DFT results

Ni2B in I4/mcm; DFT (r2SCAN); net moment: 0.00 μB/atom
Fe2RbF7 in I4/mmm; r²SCAN+U; net moment: 0.00 μB/atom
anti-Ruddlesden-Popper Ba4Sb2O in I4/mmm; r²SCAN+rVV10; net moment: 0.00 μB/atom
Zn2Y4As2O5 in R-3m; DFT (r2SCAN); net moment: 0.00 μB/atom
Sc2CBr in R-3m; DFT (r2SCAN); net moment: 0.00 μB/atom
NdCrO3 in Pnma; DFT (r2SCAN) (remark: 4f moments left out); net moment: 0.00 μB/atom
ReO3-type FeF3 in Pm-3m; r²SCAN+U; net moment: 0.00 μB/atom
Co2FeSi in Fm-3m; DFT (r2SCAN); net moment: 1.50 μB/atom; vs measured: saturation moment per atom = 1.5 μB (L2_1, 5 K, bulk, prepared at 1000 C)
eskolaite (Cr2O3); r²SCAN+U; net moment: 0.00 μB/atom
NdMnSiH in P4/nmm; DFT (r2SCAN) (remark: 4f moments left out); net moment: 0.00 μB/atom
Co9S8 in Fm-3m; DFT (r2SCAN) (remark: the magnetic order is undecided); net moment: 0.00 μB/atom
SrBaB2O5 in P4/nbm; DFT (r2SCAN); net moment: 0.00 μB/atom
LiMn2O4 in I41/amd; DFT (r2SCAN); net moment: 0.00 μB/atom
V2AlO4 in Fd-3m; DFT (r2SCAN); net moment: 0.00 μB/atom
Fe2MnSe3 in I-4m2; DFT (r2SCAN); net moment: 0.00 μB/atom
NiLa2O4 in I4/mmm; r²SCAN+U; net moment: 0.00 μB/atom